DFT results

rocksalt SeSn, Lu_Sn, substituted fraction x = 1/16 / rev-vdW-DF2 (remark: doubtful) / substitution energy E_sub -2.48 eV
orthorhombic LaO₄Ta, Cd_Ta, substituted fraction x = 1/4 / HSE06 / substitution energy E_sub 12.89 eV
Ag₃Pt [Pm-3m], Al_Pt, substituted fraction x = 1/8 / LDA (remark: doubtful: it includes the strain energy of another functional's geometry) / substitution energy E_sub -0.95 eV
GaOSc₃ [P6₃/mmc], Al_Ga, substituted fraction x = 1/6 / r²SCAN / substitution energy E_sub 0.35 eV